an α-In<sub>2</sub>Se<sub>3</sub> bilayer with inward-facing fourfold-coordinated sides along the AcBbA BcCaB → AcBbA CaAbC sliding path (ε<sub>biaxial</sub> = -1%, registry given bottom first, anions in caps) was studied in r2SCAN+rVV10 (remark: not checked against measurements), where its magnitude of the electrostatic potential step across a lone α-In2Se3 layer on this lattice equals 1.379 V, its monolayer C<sub>11</sub>^2D equals 80.3 N/m and its monolayer C<sub>12</sub>^2D equals 33.8 N/m.